## In$_5$CoLa (P4/mmm), +1.5% shear strain between [100] and [001]
TM results
electronic density of states near the Fermi level (within about 0.2 eV): 0.396 states/eV per atom

## ordered Hf$_{0.5}$Zr$_{0.5}$Ag$_2$ (Immm)
r²SCAN results
electronic density of states near the Fermi level (within about 0.2 eV): 0.625 states/eV per atom

## NbNi (Pm$\bar{3}$m)
HSE results
electronic density of states near the Fermi level (within about 0.2 eV): 1.200 states/eV per atom
avg. Fermi velocity v$_F$: 3.729 10⁵ m/s

## Fe$_5$SbAs$_3$ (Imm2), +2.25% shear strain between [001] and [100]
HSE results
electronic density of states near the Fermi level (within about 0.2 eV): 0.276 states/eV per atom
electron spin polarization in an energy window around E$_F$: 0.92 %
largest local magnetic moment (spin contribution): 2.896 Bohr magnetons

## InBiS2 (P2/c)
BEEF-vdW results
electronic density of states near the Fermi level (within about 0.2 eV): 0.161 states/eV per atom

## Al$_3$Fe$_5$ (Cmmm), +0.75% uniaxial strain along [001]
DFT-LDA results
electronic density of states near the Fermi level (within about 0.2 eV): 0.923 states/eV per atom
electron spin polarization in an energy window around E$_F$: -31.32 %
largest local magnetic moment (spin contribution): 1.946 Bohr magnetons
strain energy E$_s$: 0.677 meV per atom
σ (uniaxial, tension positive): 2.559 GPa

## AgF2 (Immm), +1.5% biaxial strain in the (010) plane
r2SCAN+D3(BJ) results
electronic density of states near the Fermi level (within about 0.2 eV): 0.500 states/eV per atom
avg. Fermi velocity v$_F$: 2.304 10⁵ m/s
average in-plane stress (tensile positive): 1.954 GPa

## CrV$_3$Zr$_2$ (R$\bar{3}$m)
rev-vdW-DF2+SOC results
electronic density of states near the Fermi level (within about 0.2 eV): 1.413 states/eV per atom

## LiHfPd2 (Fm-3m)
DFT-LDA results
electronic density of states near the Fermi level (within about 0.2 eV): 0.594 states/eV per atom
avg. Fermi velocity v$_F$: 5.957 10⁵ m/s
stiffness matrix element C11: 139.9 GPa
stiffness matrix element C12: 144.8 GPa
stiffness matrix element C44: 36.21 GPa

## Sn$_4$ZnPt$_3$La$_2$ (P$\bar{4}$m2), +3% biaxial strain in the (001) plane, other dimensions held
GGA-PBEsol results
electronic density of states near the Fermi level (within about 0.2 eV): 0.445 states/eV per atom
average in-plane stress (tensile positive): 5.633 GPa

## CrHfTi (Imma)
r²SCAN results
electronic density of states near the Fermi level (within about 0.2 eV): 1.556 states/eV per atom
G$_H$: 16.36 GPa
Hill Young's modulus E$_H$: 47.23 GPa
ν$_H$: 0.444
polycrystalline longitudinal sound velocity: 4.165 km/s
v$_t$ (polycrystal): 1.326 km/s

## V2RuNi3 (P4/mmm)
r²SCAN results
electronic density of states near the Fermi level (within about 0.2 eV): 1.214 states/eV per atom
G$_H$: 105.2 GPa
Hill Young's modulus E$_H$: 275.7 GPa
stiffness matrix element C11: 418.7 GPa
stiffness matrix element C12: 124.7 GPa
stiffness matrix element C13: 183.1 GPa

## SnTaZrS$_6$ (Cm)
HSE results
electronic density of states near the Fermi level (within about 0.2 eV): 0.202 states/eV per atom

## AgSn2Se3 (Immm), -2% biaxial strain in the (001) plane
TPSS results
electronic density of states near the Fermi level (within about 0.2 eV): 0.337 states/eV per atom

## Nb3Al (P4/mmm), +4.5% shear strain between [110] and [001]
r²SCAN results
electronic density of states near the Fermi level (within about 0.2 eV): 0.615 states/eV per atom
strain energy E$_s$: 5.539 meV per atom
shear component of the stress tensor: 2.426 GPa

## tetragonal dichromium boride, +2% uniaxial strain along [001], other dimensions held
HSE results
electronic density of states near the Fermi level (within about 0.2 eV): 0.390 states/eV per atom
strain energy E$_s$: 6.263 meV per atom
σ (uniaxial, tension positive): 10.50 GPa

## Pd$_3$FeTi$_4$ (P4/mmm)
GGA-PBEsol results
electronic density of states near the Fermi level (within about 0.2 eV): 0.997 states/eV per atom

## cesium ruthenium oxide CsRuO₃ (R3̄m)
GGA-PBEsol results
electronic density of states near the Fermi level (within about 0.2 eV): 0.458 states/eV per atom

## CuV$_2$ (P$\bar{3}$m1)
GGA-PBEsol results
electronic density of states near the Fermi level (within about 0.2 eV): 1.240 states/eV per atom

## iron monosilicide (Pm$\bar{3}$m), -1.5% uniaxial strain along [001], other dimensions held
HSE results
electronic density of states near the Fermi level (within about 0.2 eV): 0.050 states/eV per atom
strain energy E$_s$: 4.267 meV per atom
σ (uniaxial, tension positive): -9.331 GPa

## SbP$_5$ (Cm), -3% biaxial strain in the (001) plane
r2SCAN+D3(BJ) results
electronic density of states near the Fermi level (within about 0.2 eV): 0.120 states/eV per atom
strain energy E$_s$: 15.49 meV per atom
average in-plane stress (tensile positive): -4.134 GPa

## AlTi$_2$N MAX phase, +0.75% biaxial strain in the (11-20) plane
r²SCAN results
electronic density of states near the Fermi level (within about 0.2 eV): 0.459 states/eV per atom
strain energy E$_s$: 1.647 meV per atom
average in-plane stress (tensile positive): 2.758 GPa

## VCr7 (I4/mmm), at 6 GPa
r²SCAN results
electronic density of states near the Fermi level (within about 0.2 eV): 0.532 states/eV per atom

## Au4Ga3Bi3 (P3m1)
DFT-LDA results
electronic density of states near the Fermi level (within about 0.2 eV): 0.417 states/eV per atom

## InNi$_5$As (P4/mmm)
DFT-LDA results
electronic density of states near the Fermi level (within about 0.2 eV): 0.241 states/eV per atom

## Ni$_4$Rh (I4/mmm)
PBEsol+SOC results
electronic density of states near the Fermi level (within about 0.2 eV): 1.635 states/eV per atom
largest local magnetic moment (spin contribution): 0.669 Bohr magnetons
largest orbital moment magnitude on any atom: 0.056 Bohr magnetons

## PdNiPt$_5$Si$_2$ (I$\bar{4}$m2)
rMS-RPBEl results
electronic density of states near the Fermi level (within about 0.2 eV): 0.673 states/eV per atom

## MoTi$_3$ (Imma)
DFT-LDA results
remark: doubtful: the average over energy may be far from the value at the Fermi level itself, and can even change the other way
electronic density of states near the Fermi level (within about 0.2 eV): 1.262 states/eV per atom

## Ni (Im-3m)
BEEF-vdW results
electronic density of states near the Fermi level (within about 0.2 eV): 1.680 states/eV per atom
avg. Fermi velocity v$_F$: 2.616 10⁵ m/s
electron spin polarization in an energy window around E$_F$: -70.12 %
largest local magnetic moment (spin contribution): 0.556 Bohr magnetons
experimental value: Ni (fcc, Fm-3m): ordered moment 0.6 μB (for Ni, 0 K, neutron diffraction)

## Os$_3$Mo (Pmmn)
HSE12s results
electronic density of states near the Fermi level (within about 0.2 eV): 0.646 states/eV per atom

## Hf4InAl (Cmmm), on the lattice of Hf4InSn
HSE results
electronic density of states near the Fermi level (within about 0.2 eV): 0.440 states/eV per atom

## WSnS$_2$Se$_2$ (P$\bar{3}$m1)
HSE results
electronic density of states near the Fermi level (within about 0.2 eV): 0.157 states/eV per atom